Simulation summary

- rutile TiO2 in P42/mnm, substitutional Pt on the Ti site (Pt_Ti), spin magnetic moments of 1 and 0 μB in charge states -1 and -2, respectively: DD-r²SCAN + one-dimensional multiphonon theory with HSE06 coupling (remark: the spin is unsure; depends on the cell's size; such values missed their lab check badly, and real capture can be far faster) electron-capture cross section of the -1 charge state at room temperature, direct multiphonon process 1.3e-16 cm²
- extra O atom at an interstitial site near the amorphous ZrO2/amorphous Al2O3 interface, 0.2 Å into the amorphous Al2O3 layer from interface #2, charge-0 geometry bonded to 1 Al + 1 O + 2 Zr, charge--2 geometry bonded to 2 Al + 1 Zr: TASK (remark: one site in one model; shallow levels aren't counted; the defect moves or rebonds away from this site; its depth differs with its charge) stable charge state q at E_F = E_V (amorphous ZrO2) 0.00 e, charge state of lowest formation energy at the conduction band minimum of amorphous ZrO2 -2 e
- amorphous indium-gallium oxide (3:1 In:Ga), In atom (bonded to 6 O; 3.80 Å from the defect) at an O vacancy with one H 2.3 Å away (charge -1; as H on metal; the missing O was bonded to 3 In; the metals nearest to the vacant site are In at 1.3 Å, In at 2.0 Å, In at 2.5 Å, In at 3.7 Å and In at 3.8 Å): r²SCAN (remark: such values missed their lab check, which had only other elements; a learned potential made the glass; the structure isn't a minimum in HSE06; it may ionize in a larger cell; metals trap two of the electrons, and in HSE06 such forms are almost never as stable as charge +1) ¹¹⁵In C_Q 160 MHz, asymmetry parameter η of the electric field gradient tensor 0.77
- ordered Ga0.25Al0.75P in P-43m, substitutional Sn on the P site (Sn_P), ordered phase of the alloy: DD-RSH-CAM (remark: a charge may not be stable; this method missed its lab check) upper limit of the stable charge-state range 2 e
- wurtzite-structure ZnO containing 4.17 at.% lithium and 4.17 at.% aluminum relative to total cations, σ = 0, Zn44Li2Al2O48 SQS (one configuration), lowest path found for P reversal of 48 f.u., no constraint on the path: r²SCAN+rVV10 (remark: not checked against measurements) ferroelectric switching energy barrier 61.3 meV per formula unit
- OOH adsorbed on Rh(111) with a precoverage of 9.9 CO nm⁻², cell cross-section 1.01 nm^2: rev-vdW-DF2 (remark: an adsorbed state may be short-lived) d(O_ads–Rh_surf), shortest 2.13 angstrom, adsorbate O–O bond length 1.47 angstrom, O–H bond length in the adsorbate 0.99 angstrom
- reaction Ir(MeCp)(cod)* → Ir(cod)* + (MeCp)* on Ir(211) precovered with 5.5 H per nm², 1.82 nm² cell, cod: 1,5-cyclooctadiene: optB88-vdW//rev-vdW-DF2 (remark: the same calculation in rev-vdW-DF2 missed its lab check on clean surfaces' barriers; an adsorbate's ring lies on the surface, and has nearly left its metal) activation barrier relative to the adsorbed reactant 0.02 eV
- β-Ga2O3 in C2/m, substitutional As on the Ga site (As_Ga), Ga site type: 6 × O at mean 2.00 Å, spin polarization 1 μB at q = +1 and 0 μB at q = 0, metastable minimum used for q = +1: HSE06 (remark: one charge is never the lowest (negative U); such values missed their lab check) energy released on relaxing charge state +1 from the equilibrium geometry of charge state 0 to its own 1.25 eV, Huang–Rhys factor for lattice relaxation after the charge-state change 0 → +1, evaluated in charge state +1 28, effective phonon energy ħΩ in charge state +1, along the +1/0 configuration coordinate 39 meV, energy released on relaxing charge state 0 from the equilibrium geometry of charge state +1 to its own 1.25 eV, Huang–Rhys factor for lattice relaxation after the charge-state change +1 → 0, evaluated in charge state 0 30, effective phonon energy ħΩ in charge state 0, along the +1/0 configuration coordinate 36 meV
- Au self-diffusion along the Σ5 (001) twist grain boundary in fcc Au: RPBE (remark: the same calculation in r2SCAN missed its lab check) Au vacancy formation energy 0.28 eV
- gas-phase dissociation BMe2(OPh) → BMe(OPh) + CH3: B2GP-PLYP-D3(BJ)//ωB97X-D3(BJ) (remark: not checked against measurements) bond dissociation energy at 0 K 4.36 eV
- In-Ga-Zn oxide (amorphous, 1:3:6 metal atomic ratio), Zn atom (bonded to 4 O; 3.89 Å from the defect) at interstitial H (charge -1; as H on metal; nearest metals Zn at 1.7 Å, Zn at 1.8 Å, Zn at 1.9 Å, Zn at 2.4 Å and Ga at 3.1 Å): r²SCAN (remark: such values missed their lab check; a learned potential made the glass; usually not the lowest form at this charge; includes a lasting rearrangement of the glass) ⁶⁷Zn quadrupole coupling C_Q (eQV_zz/h) -15.9 MHz, asymmetry parameter η of the electric field gradient tensor 0.42
- gas-phase abstraction Al(CH3CH(CH3)O)(CH3)2 + F → Al(CH3CH(CH3)O)(CH2)(CH3) + HF: PBE0-D3(BJ)//ωB97X-D3(BJ) enthalpy of reaction at 298 K -146.2 kJ mol⁻¹
- ordered Hf0.5Zr0.5O2 in Pc, Ga-Al pair (Ga_Hf–Al_Hf), polar orthorhombic phase, Hf and Zr in alternate (001) planes, charge -2, atom: Al with 6 O at 1.86 to 2.16 Å, part of the defect: r²SCAN net Bader charge on Al in the ground state 2.53 e
- In-Ga-Zn oxide (amorphous, 3:1:1 metal atomic ratio), In atom (bonded to 6 O; 2.94 Å from the defect) at an O vacancy (charge 0; the missing O was bonded to 2 In and 1 Ga; nearest metals In at 1.4 Å, Ga at 1.8 Å, In at 2.9 Å, In at 3.3 Å and Zn at 3.5 Å): LAK on r²SCAN geometries (remark: such values missed their lab check, which had only other elements; a learned potential made the glass; includes a lasting rearrangement of the glass) ¹¹⁵In C_Q 185 MHz
- shorted BaTiO3-based FeCAP (P4mm phase, (001) orientation) with Al(001) electrodes, 17 cation planes thick, ending in BaO, fcc Al strained to fit the film, started as one domain, polarity named as it started: r²SCAN+rVV10 (remark: not checked against measurements; the film split into two opposed domains, so its polarization and field are only means; an electrode reconstructed; sensitive to spin; carriers spilled into the film in r2SCAN+rVV10, so barriers and fields reflect a pinned band edge, not the interface; rough, as the potential in the film isn't linear) electric displacement D at the film center 8.8 μC/cm²
- hafnon (HfSiO4), H-La pair (H_i–La_Hf), charge 0, atom: Si with 4 O at 1.58 to 1.70 Å, 2.2 Å from the defect: PBEsol ΔSCF on r²SCAN geometries (remark: such values missed their lab check; the frozen core may make Si's shifts 10 to 20% too large) binding-energy shift of the Si 2p photoemission peak from its position in the defect-free material 0.42 eV
- HfSi2 in Cmcm, freestanding 0.97 nm thick membrane with (010) surface orientation, made, 6-atomic-layer slab, both surfaces Si-terminated, unrelaxed spacing of 2.10 Å to the subsurface Hf layer, T = 300 K, transport along [100]: RPBE on rescaled r²SCAN geometries (remark: not checked against measurements) ballistic-limit G/W 10.8 G₀/nm, ballistic conductance per unit cross-sectional area 0.849 ×10¹⁵ S/m², per-area ballistic conductance ratio (G/A)/(G/A)_bulk 2.24, bulk-normalized conductivity (CRTA, same τ as bulk) 1.66
- TiSi in Pnma, Sc diffusing by the vacancy mechanism, replacing titanium, paired with a titanium vacancy, axes b < c < a, rich limits from the pure elements or spontaneous vacancy formation, competing compounds not considered: PBEsol on r²SCAN geometries (remark: the same calculation in r2SCAN missed its lab check; diffusion in real samples may be far faster) activation energy of diffusion with equilibrium vacancies, Ti-rich 6.65 eV, activation energy of diffusion with equilibrium vacancies, Si-rich 4.94 eV
- wurtzite GaN in P63mc, P-F pair (P_N–F_N), charge +2, Cs symmetry, atom: the defect's F, with 4 Ga as neighbours: r²SCAN Einstein frequency along the stiffest axis (all other atoms fixed) 265 1/cm, single-atom vibrational frequency along the axis of intermediate stiffness with all other atoms frozen 227 1/cm, Einstein-oscillator wavenumber ν̃_E for one atom vibrating along its axis of smallest force constant in an otherwise rigid lattice 206 1/cm
- cubic SrTiO3 (Pm-3m) with Sn on 6.25% of the Ti sites (1.0×10²¹ cm⁻³), periodic array of neutral dopants, at the undoped r2SCAN lattice, no spin-orbit coupling: LAK on r²SCAN geometries (remark: the same calculation in HSE06 missed its lab check; forms that distort the whole host were lower) calculated doping-induced band gap change between the host-like band edges 0.079 eV
- Hf(NMe2)4 adsorbed on bare diamond(100), with symmetric dimers (2×1), coverage 0.99 per nm², intact: r²SCAN+rVV10 (remark: partly dissociated, with a bond stretched by over 18%; at best metastable, as a reacted form is lower in r2SCAN+rVV10) E_def,surf 1.34 eV, distortion energy of the adsorbate, E_dist,ads 2.92 eV, interaction term of the adsorption energy, with adsorbate and surface in their deformed geometries -7.48 eV, E_ads,nl (nonlocal dispersion part of the adsorption energy) -1.26 eV
- surface reaction cyclo[CH(SiI3)CHCHCHCH](ads) → Cp(ads) + SiI3(ads) on Si-terminated hexagonal MoSi2(10-11): harmonic transition-state theory on rev-vdW-DF2 (remark: this method missed its lab check on barriers; the surface itself rearranges; an adsorbate has partly split) lg(k_rev/s⁻¹) at 300 °C, site-normalised, unit coverages -1.5
- amorphous Al2O3 film on amorphous InGaZnO4, O atom (bonded to 2 Al at 1.75 to 1.76 Å and 1 Ga at 1.94 Å; 3.9 Å from the defect's centre; 1.2 Å into the amorphous Al2O3 from the interface) at an O vacancy with 2 N in place of 2 O beside it (charge +2; 0.8 Å into the amorphous InGaZnO4 from the interface) in a stack: HSE06 ΔSCF (remark: atoms' shifts narrowly missed their lab check; one small model of the interface; includes a wider rearrangement of the stack) O 1s binding energy shift relative to the average inside the defect-free amorphous Al2O3 0.45 eV
- alpha-Al2O3 in R-3c, Si on Al's site next to Zr on Al's site, charge -1, spin 1/2, about C1 symmetry, nucleus: Si with 3 O at 1.74 to 1.76 Å, part of the defect, 2.5 Å from the atom with the most spin: r²SCAN on HSE06 geometries (remark: this charge is never the stable one) N↑ − N↓ in the atom's Voronoi cell 0.017 electrons